Compound & Symmetry & Functional & Splitting of the top two valence bands [eV] \\
\hline
C$_{11}$H$_{18}$N$_4$S$_3$ & P2$_1$, monoclinic & r2SCAN+rVV10 & 0.00 \\
C$_{10}$H$_8$N$_2$OS$_2$ & P-1, triclinic & r2SCAN+rVV10 & 0.00 \\
K$_2$TiMo$_3$O$_{12}$ & R-3m, rhombohedral & r²SCAN & 0.01 \\
PbYInCl$_6$ & P-31c, trigonal & r2SCAN+rVV10 & 0.00 \\
Y$_3$Si$_2$O$_6$Cl$_5$ & C2/m, monoclinic & r²SCAN & 0.01 \\
Ba5(BO3)3F & Pnma & r²SCAN & 0.00 \\
KNaB12H12 & P1 & r²SCAN & 0.01 \\
LAMOX (La$_2$Mo$_2$O$_9$) & P1, triclinic & r²SCAN & 0.01 \\
Cs$_3$RbZn$_2$Cl$_8$ & P-3m1, trigonal & r2SCAN+rVV10 & 0.00 \\
PdAs$_2$F$_8$ & C2/m, monoclinic & r2SCAN+rVV10 & 0.41 \\
AlAsSe4 & C2/c & r2SCAN+rVV10 & 0.00 \\
Na2Pb3S4 & C2/m & r2SCAN+rVV10 & 0.29 \\
SrCaMgSbAs & Cmc2$_1$, orthorhombic & r2SCAN+rVV10 & 0.04 \\
Tl$_2$RaS$_2$ & R-3m, rhombohedral & r2SCAN+rVV10 & 1.13 \\
Cu$_2$InAlSeS$_3$ & P1, triclinic & r²SCAN & 0.03 \\
FrTlCl$_2$ & R-3m, rhombohedral & r2SCAN+rVV10 & 0.90 \\
SrGeN$_2$ & C2/c, monoclinic & r²SCAN & 0.00 \\
C$_{13}$H$_{13}$N$_3$O$_6$ & P-1, triclinic & r2SCAN+rVV10 & 0.02 \\
Sc2(HPO3)3 & P63/m & r²SCAN & 0.00 \\
CH$_6$N$_6$O & P2$_1$/c, monoclinic & r2SCAN+rVV10 & 0.02 \\
Fr$_2$K$_4$Zn$_2$O$_5$ & C2/m, monoclinic & r²SCAN & 0.13 \\
C$_{10}$H$_{18}$BrNO$_4$S & P2$_1$, monoclinic & r2SCAN+rVV10 & 0.00 \\
Zn2GaTaN4 & Pmn21 & r²SCAN & 0.00 \\
Bi4O7 & P-1 & r²SCAN & 0.01 \\